Simulation summary

## prereaction complex for gas-phase formation of W(CH3O)3Cl2 and HCl from W(CH3O)2Cl3 and CH3OH by protonolysis, doublet state
PBE0-D3(BJ)//ωB97X-D3(BJ) results
remark: not checked against measurements; strong spin-orbit coupling is left out
enthalpy relative to the separated reactants at 298 K: -88.1 kJ mol⁻¹

## intermediate of the gas-phase ligand exchange ScCp3 + AlCl3 → ScCp2Cl + AlCpCl2, S = 0, new bonds formed and old bonds not yet broken
PBE0-D3(BJ)//ωB97X-D3(BJ) results
remark: not checked against measurements
enthalpy relative to the separated reactants at 298 K: -161.5 kJ mol⁻¹

## the reactant complex of the gas-phase protolysis ScCp2Cl + N2H4 → Sc(NH2NH)CpCl + CpH, singlet
PBE0-D3(BJ)//ωB97X-D3(BJ) results
remark: not checked against measurements
enthalpy relative to the separated reactants at 298 K: -102.2 kJ mol⁻¹

## intermediate complex in the ligand exchange Ta(CH3)Cl4 + Al(CH3)3 → Ta(CH3)2Cl3 + Al(CH3)2Cl in the gas phase, S = 0, new bonds formed and old bonds not yet broken
r2SCAN-D4//ωB97X-D3(BJ) results
remark: not checked against measurements
enthalpy relative to the separated reactants at 298 K: -53.5 kJ mol⁻¹

## reactant complex of the gas-phase ligand exchange SiH3N(CH3)2 + In(CH3)3 → SiH2(CH3)(N(CH3)2) + InH(CH3)2, calculated as a singlet
ωB97M-V//ωB97X-D3(BJ) results
remark: not checked against measurements
enthalpy relative to the separated reactants at 298 K: -63.1 kJ mol⁻¹

## reactant complex of the gas-phase ligand exchange Sc(N(CH3)2)3 + SiH2Cl2 → Sc(N(CH3)2)2Cl + SiH2ClN(CH3)2, calculated as a singlet
PBE0-D3(BJ)//ωB97X-D3(BJ) results
remark: not checked against measurements
enthalpy relative to the separated reactants at 298 K: -81.8 kJ mol⁻¹

## product-side complex in the gas-phase protolytic ligand exchange InCl2I + HI → InClI2 + HCl, calculated as a singlet
PBE0-D3(BJ)//ωB97X-D3(BJ) results
remark: not checked against measurements
enthalpy relative to the separated reactants at 298 K: -59.6 kJ mol⁻¹

## prereaction complex for gas-phase formation of Ga(CH3O)3 and C2H6 from Ga(C2H5)(CH3O)2 and CH3OH by protonolysis, calculated as a singlet
PBE0-D3(BJ)//ωB97X-D3(BJ) results
remark: not checked against measurements
enthalpy relative to the separated reactants at 298 K: -64.3 kJ mol⁻¹